Simulation summary

DFT (PBEsol) gives Sr3SeTe2 (P-3m1) a m_e* of 0.35 mₑ.